DFT results

| compound | symmetry | theory | maximum altermagnetic spin splitting [eV] | average altermagnetic spin splitting [eV] | energy of the lowest non-altermagnetic order relative to the lowest altermagnetic order [meV per magnetic atom] |
|---|---|---|---|---|---|
| γ-NaFeO2 | - | r2SCAN+U | 0.26 | 0.026 | 131.5 |
| CuCl2 | C2/c | r2SCAN | 0.18 | 0.036 | 0.2 |
| CeCrO2N | Pnma | r2SCAN | 0.16 | 0.027 | 6.0 |
| FeAsO4 | I4_1md | r2SCAN+U | 0.69 | 0.140 | 8.0 |
| Ni2CoF6 | P4_2/mnm | r2SCAN+U | 0.19 | 0.040 | 7.4 |
| orthorhombic perovskite ScCrO3 | - | r2SCAN | 0.15 | 0.018 | 1.3 |
| ordered Cs0.5Li0.5MnP | P4/nmm | r2SCAN+rVV10 | 0.24 | 0.069 | 0.4 |
| NbTcO4 | P-421m | r2SCAN | 0.49 | 0.105 | 1.5 |
| Ni2MnS3 | P6_3/mcm | r2SCAN | 0.71 | 0.171 | 115.3 |
| NaFeCl4 | P2_12_12_1 | r2SCAN+U | 0.08 | 0.008 | 0.9 |
| Fe2(NH2)F5 | C2 | r2SCAN+U | 0.26 | 0.077 | 49.3 |
| LiNbO3-type MnSnO3 | - | r2SCAN+U | 0.14 | 0.033 | 4.5 |
| chalcopyrite MnGeP2 | - | r2SCAN+rVV10 | 0.34 | 0.044 | 35.5 |
| Ni3Se2S | Cmcm | r2SCAN | 0.91 | 0.198 | 72.2 |
| CrVICl3 | C2/c | r2SCAN+U+rVV10 | 0.31 | 0.047 | 7.3 |
| OsO2F | C2 | r2SCAN+rVV10 | 0.50 | 0.131 | 42.7 |
| NH4CoF3 | I4/mcm | r2SCAN+rVV10 | 0.02 | 0.003 | 60.7 |
| FeVO3F | Cc | r2SCAN+U | 0.65 | 0.075 | 5.8 |
| TlBiCu2O4 | Imm2 | r2SCAN+rVV10 | 0.19 | 0.042 | 13.6 |
| LiOsO2(OH)2 | Fdd2 | r2SCAN | 0.39 | 0.073 | 219.3 |
| Co2VO5 | C2/c | r2SCAN+U | 0.39 | 0.104 | 27.6 |
| NH4Cu2F5 | Cc | r2SCAN | 0.18 | 0.049 | 6.2 |
| FeScO2(OH)2 | Cc | r2SCAN+U | 0.30 | 0.051 | 7.8 |
| LiTiCl3 | C222 | r2SCAN+U+rVV10 | 0.05 | 0.008 | 0.2 |
| SrCuF5 | C2/c | r2SCAN | 0.11 | 0.023 | 0.1 |
| CaFeGeO5 | C2/c | r2SCAN | 0.37 | 0.076 | 3.2 |
| Mn2VF6 | P4_2/mnm | r2SCAN | 0.04 | 0.012 | 5.8 |
| MnFeF5 | C222_1 | r2SCAN+U | 0.22 | 0.082 | 0.3 |
| Na4Fe2ZnAs4 | I-42m | r2SCAN+rVV10 | 0.63 | 0.116 | 9.5 |
| CoIBr | Cc | r2SCAN+U | 0.27 | 0.059 | 6.4 |
| Mg4Mn2SiO8 | I4/mmm | r2SCAN+U | 0.41 | 0.116 | 15.8 |
| NaFeF3 | Pnma | r2SCAN+U | 0.01 | 0.003 | 3.4 |